Computed values

| crystal | system | theory | remark | transition-state energy relative to that on the clean surface, both referenced to the gas phase [eV] |
|---|---|---|---|---|
| the reaction Co(iPr-dad)2* → Co(CH3CH(CH3)NCHCNCH(CH3)CH3)(iPr-dad)* + H* on Si-terminated CoSi2(111) precovered with 0.7 iPr-dad per nm² | 1.49 nm² cell, iPr-dad: 1,4-diisopropyl-1,4-diazabutadiene | RPBE//rev-vdW-DF2 | - | 1.11 |
| the reaction N2H4* → NH2NH* + H* on Ru(10-15) precovered with 1.8 (EtCp) per nm² | 1.69 nm² cell | r2SCAN+rVV10//rev-vdW-DF2 | the same calculation in rev-vdW-DF2 missed its lab check on clean surfaces' barriers; the clean surface's cell may differ in width | 0.59 |
| reaction AlH(CH₃)₂* → AlH(CH₃)* + CH₃* on the Al/Sc termination of Al₃Sc(111) precovered by Cp at 3.0 per nm² | 2.03 nm² cell | RPBE//rev-vdW-DF2 | the surface itself rearranges; may include a further rebuilding of the surface; the clean surface's cell may differ in width | 1.12 |
| reaction Ni(CH2CHCH2)(Cp)* → Ni(Cp)* + CH2CHCH2* on Si-terminated NiSi2(111) precovered with 5.2 I per nm² | 1.15 nm² cell | rev-vdW-DF2 | this method missed its lab check on clean surfaces' barriers; it binds differently on the clean surface | 1.08 |
| the reaction SiH3CH3* → CH3* + SiH3* on Si-terminated tetragonal MoSi2(112) precovered with 1.8 C6H6 per nm² | 1.65 nm² cell | rev-vdW-DF2 | this method missed its lab check on clean surfaces' barriers; the clean surface was searched harder than the layer; the clean surface's cell may differ in width | 0.27 |
| elementary step SiH₃Cl* → SiH₂Cl* + H* on the Si termination of tetragonal WSi₂(112) at 6.4 nm⁻² Br precoverage | 1.24 nm² cell | RPBE//rev-vdW-DF2 | the layer has a lower arrangement that the search missed; the surface itself rearranges; the layer rearranges into a higher form than its reference, and a lower one may exist; the clean surface's value is doubtful; it binds differently on the clean surface | 1.71 |
| the reaction TaF5* → TaF4* + F* on Si-terminated TaSi2(10-12) precovered with 6.5 CH3 per nm² | 1.53 nm² cell | rev-vdW-DF2 | this method missed its lab check on clean surfaces' barriers; the surface itself rearranges; the layer rearranges into a higher form than its reference, and a lower one may exist; getting through the layer probably has a higher barrier; it binds differently on the clean surface | 0.55 |
| elementary step H₂* → 2H* on Mo(110) in the presence of 3.6 PF₃* per nm² | 1.12 nm² cell | optB88-vdW//rev-vdW-DF2 | the same calculation in rev-vdW-DF2 missed its lab check on clean surfaces' barriers; the clean surface's value is doubtful | -0.01 |
| reaction Si2Cl6* → 2 SiCl3* on Ni/Si-terminated NiSi(111) precovered with 1.9 Me-amd per nm² | 1.54 nm² cell, Me-amd: N,N'-dimethylacetamidinate | r2SCAN+rVV10//rev-vdW-DF2 | the same calculation in rev-vdW-DF2 missed its lab check on clean surfaces' barriers; the search may have missed a lower arrangement of the layer; only an estimate, as no saddle converged; the clean surface's cell may differ in width; the clean surface's value is doubtful | -0.05 |
| reaction Cu(dmap)2* → Cu(CH3N(CH3)CH2C(CH3)O)(dmap)* + H* on Al-terminated θ-CuAl2(001) precovered with 15.9 Al per nm² | 1.83 nm² cell, dmap: 1-dimethylamino-2-propoxide | RPBE//rev-vdW-DF2 | the clean surface was searched harder than the layer; it binds differently on the clean surface | 0.21 |
| reaction H2O2* → 2 OH* on Rh(111) precovered with 1.3 hfac per nm² | 1.57 nm² cell, hfac: hexafluoroacetylacetonate | rev-vdW-DF2 | this method missed its lab check on clean surfaces' barriers; the saddle is mainly another motion than the bond's breaking; the clean surface's value is doubtful; the clean surface's cell may differ in width | -0.41 |
| the reaction SiH2Cl2* → SiH2Cl* + Cl* on Co/Si-terminated CoSi(100) precovered with 2.6 acac per nm² | 1.56 nm² cell, acac: acetylacetonate | r2SCAN+rVV10//rev-vdW-DF2 | the same calculation in rev-vdW-DF2 missed its lab check on clean surfaces' barriers; the barrier may be too low, as DFT didn't follow the whole path; the slab's lower magnetic state isn't used; it binds differently on the clean surface; the clean surface's cell may differ in width | 1.67 |
| the reaction Ir(hfac)(CO)2* → Ir(hfac)(CO)* + CO* on Ir(211) precovered with 7.7 NH per nm² | 1.82 nm² cell, hfac: hexafluoroacetylacetonate | rev-vdW-DF2 | this method missed its lab check on clean surfaces' barriers; it binds differently on the clean surface; the top lies below the separated reactants or products | 2.52 |
| reaction Ni(iPr-amd)2* → Ni(CH3CH(CH2)NC(CH3)NCH(CH3)CH3)(iPr-amd)* + H* on Al/Ni-terminated NiAl(110) precovered with 21.9 Ni per nm² | 1.64 nm² cell, iPr-amd: N,N'-diisopropylacetamidinate | RPBE//rev-vdW-DF2 | the barrier may be far too high, as the path may not begin at the reactant's lowest pose; the surface itself rearranges; the program warned about an electronic state; the clean surface was searched harder than the layer; it binds differently on the clean surface | -1.92 |